| Compound | System | Functional | Remark | Result |
|---|---|---|---|---|
| hydroxylated α-Al2O3(0001), with 15.3 bridging OH per nm² | reaction O-H* + Ti(OEt)4 → O-Ti(OEt)3* + EtOH (first ligand exchange), 1.37 nm² cell | r2SCAN+rVV10 | - | highest occupied level of the slab (before the step, relative to vacuum) -5.57 eV; lowest unoccupied level of the slab (before the step, relative to vacuum) -0.60 eV; change in the cell's outward dipole (at the transition state, from the surface before the step) -0.13 e Å |
| α-cristobalite SiO2(101) with 4.9 single silanols per nm² | reaction O-P(NMe2)2* + H2O → O-P(NMe2)(OH)* + HNMe2 (co-reactant's ligand exchange; following O-H* + P(NMe2)3 → O-P(NMe2)2* + HNMe2; the grafted P is bonded to one O of the surface), 1.63 nm² cell | r2SCAN+rVV10 | - | highest occupied level of the slab (before the step, relative to vacuum) -5.69 eV; lowest unoccupied level of the slab (before the step, relative to vacuum) -1.00 eV; change in the cell's outward dipole (at the transition state, from the surface before the step) 0.12 e Å |
| (110) face of GaP, otherwise bare | reaction CH3* + H* → CH4(g) (recombinative desorption) at two top atoms that face each other across a trough (Ga-CH3 and P-H), periodic cell with a 1.25 nm² cross section | r2SCAN+rVV10 | its k-points omit Γ, so the gap may be too wide | highest occupied level of the slab (before the step, relative to vacuum) -5.58 eV; lowest unoccupied level of the slab (before the step, relative to vacuum) -3.82 eV; highest occupied level of the slab (after the step, with any gaseous product gone, relative to vacuum) -5.79 eV |
| amorphous Si3N4 with 4.3 NH2 and 4.3 NH per nm² | reaction NH2* + H2O2 → OOH* + NH3 (surface group's replacement), periodic cell with a 1.16 nm² cross section | r2SCAN+rVV10 | one patch of a glass that a learned potential made | highest occupied level of the slab (before the step, relative to vacuum) -4.51 eV; lowest unoccupied level of the slab (before the step, relative to vacuum) -0.78 eV |
| H-terminated Si(100)-(2×1) with one H per dimer atom | reaction Si-H* + Ge2H6 → Si-GeH3* + GeH4 (ligand exchange on a hydrogen-ended surface; GeH3 = germyl), periodic cell with a 1.18 nm² cross section | r2SCAN+rVV10 | its k-points omit Γ, so the gap may be too wide | highest occupied level of the slab (before the step, relative to vacuum) -5.26 eV; lowest unoccupied level of the slab (before the step, relative to vacuum) -3.56 eV; highest occupied level of the slab (after the step, with any gaseous product gone, relative to vacuum) -5.44 eV |
| pristine β-Ga₂O₃(010) | etch step *Ga + *OH + HCl(g) → *Ga-Cl + H2O(g) (HCl turning OH into H2O; once the site has reacted with 1 HCl), periodic slab with a lateral area of 1.37 nm² | r2SCAN+rVV10 | the surface is metastable, as it has a lower form | highest occupied level of the slab (before the step, relative to vacuum) -6.59 eV; lowest unoccupied level of the slab (before the step, relative to vacuum) -4.73 eV; change in the cell's outward dipole (at the transition state, from the surface before the step) -0.05 e Å |
| clean (110) AlAs | reaction PH2C(CH3)3(g) → PHC(CH3)3* + H* (dissociative adsorption; PHC(CH3)3 goes to the Al atom and H to the As atom) at two bonded surface atoms (bare Al and bare As), periodic cell with a 1.36 nm² cross section | r2SCAN+rVV10 | its k-points omit Γ, so the gap may be too wide | highest occupied level of the slab (before the step, relative to vacuum) -5.82 eV; lowest unoccupied level of the slab (before the step, relative to vacuum) -3.97 eV |
| Si₂N₂O (amorphous, surface groups per nm²: 1.7 NH₂, 3.4 OH, 3.4 NH) | etch step (*N)(*O)2Si(NH2) + HF(g) + HF(g) → (*N)(*O)2SiF + HF(g) + NH3(g) (HF replacing NH2, with a second HF as the proton's relay), Si site with initial bond lengths Si-O 1.63, 1.64 Å and Si-N 1.71, 1.72 Å, breaking the 1.71 Å bond, 1.18 nm² cell | r2SCAN+rVV10 | its edge-sharing tetrahedra may be unusually reactive; one patch of a glass that a learned potential made; one site of one small amorphous model; the surface is metastable, as it has a lower form | highest occupied level of the slab (after the step, with any gaseous product gone, relative to vacuum) -5.92 eV; lowest unoccupied level of the slab (after the step, with any gaseous product gone, relative to vacuum) -1.45 eV; change in the cell's outward dipole (after the step, with any gaseous product gone, from the surface before the step) -0.21 e Å |
| Si0.5Ge0.5(100)-(2×1), with one H on each dimer atom | etch step (*Ge)2(*SiH)Ge• + NF3(g) → (*Ge)2(*SiH)GeF + NF2(g) (the dangling bond taking F from NF3), 1.22 nm² cell | r2SCAN+rVV10 | its k-points omit Γ, so the gap may be too wide; one random arrangement of the alloy | highest occupied level of the slab (before the step, relative to vacuum) -5.00 eV; lowest unoccupied level of the slab (before the step, relative to vacuum) -4.11 eV; highest occupied level of the slab (after the step, with any gaseous product gone, relative to vacuum) -5.38 eV |
| rutile SnO₂(110) covered by 4.7 terminal F and 4.7 bridging F atoms per nm² | etch step *SnF2 + *O + HF(g) + HF(g) → *SnF2-F + *O-H + HF(g) (HF splitting its H-F bond over SnF2 and O, with a second HF as the proton's relay), site Sn initially bonded to O at 2.02, 2.02, 2.03, 2.03 Å and F at 2.08, 2.08 Å, 1.29 nm² cell | r2SCAN+rVV10 | sensitive to the slab's thickness | highest occupied level of the slab (before the step, relative to vacuum) -9.97 eV; lowest unoccupied level of the slab (before the step, relative to vacuum) -7.81 eV; change in the cell's outward dipole (at the transition state, from the surface before the step) -0.02 e Å |
| (111)-oriented germanium in which every top surface atom carries one H atom | etch step (*Ge)SiBr3 + HBr(g) → *GeH + SiBr4(g) (HBr breaking the last Si-Ge back bond), periodic slab with a lateral area of 1.25 nm² | r2SCAN+rVV10 | its k-points omit Γ, so the gap may be too wide | highest occupied level of the slab (before the step, relative to vacuum) -4.96 eV; lowest unoccupied level of the slab (before the step, relative to vacuum) -3.47 eV; highest occupied level of the slab (after the step, with any gaseous product gone, relative to vacuum) -4.69 eV; lowest unoccupied level of the slab (after the step, with any gaseous product gone, relative to vacuum) -3.20 eV |
| bixbyite-phase In₂O₃(111) with a hydroxyl coverage of 3.4 bridging OH per nm² | reaction O-H* + ZrCl4 → O-ZrCl3* + HCl (first ligand exchange), periodic cell with a 1.78 nm² cross section | r2SCAN+rVV10 | - | highest occupied level of the slab (before the step, relative to vacuum) -5.77 eV; lowest unoccupied level of the slab (before the step, relative to vacuum) -4.03 eV; highest occupied level of the slab (after the step, with any gaseous product gone, relative to vacuum) -6.53 eV; lowest unoccupied level of the slab (after the step, with any gaseous product gone, relative to vacuum) -4.83 eV |
| GaN(10-10) surface with one NH₂ on every surface Ga atom and one H on every surface N atom | etch step *Ga + *NH2 + HF(g) + HF(g) → *Ga-F + HF(g) + NH3(g) (HF turning NH2 into NH3, with a second HF as the proton's relay), periodic slab with a lateral area of 0.99 nm² | r2SCAN+rVV10 | - | highest occupied level of the slab (before the step, relative to vacuum) -5.09 eV; lowest unoccupied level of the slab (before the step, relative to vacuum) -2.53 eV; highest occupied level of the slab (after the step, with any gaseous product gone, relative to vacuum) -5.39 eV; lowest unoccupied level of the slab (after the step, with any gaseous product gone, relative to vacuum) -2.83 eV |
| wurtzite ZnO(0001) carrying 5.6 bridging OH groups per nm² | etch step *Zn + *OH + HCl(g) + H2O(g) → *Zn-Cl + H2O(g) + H2O(g) (HCl turning OH into H2O, with H2O as the proton's relay), periodic slab with a lateral area of 1.08 nm² | r2SCAN+rVV10 | the polar slab has an unscreened field | highest occupied level of the slab (before the step, relative to vacuum) -4.23 eV; lowest unoccupied level of the slab (before the step, relative to vacuum) -2.70 eV |
| H/4H-SiC(0001) at a coverage of one H on every surface Si site | etch step (*C)3Si• + CHF3(g) → (*C)3SiF + CHF2(g) (the dangling bond taking F from CHF3), periodic slab with a lateral area of 0.98 nm² | r2SCAN+rVV10 | on the hexagonally stacked one of this polytype's two terraces | highest occupied level of the slab (before the step, relative to vacuum) -5.37 eV; lowest unoccupied level of the slab (before the step, relative to vacuum) -3.63 eV; change in the cell's outward dipole (at the transition state, from the surface before the step) 0.21 e Å |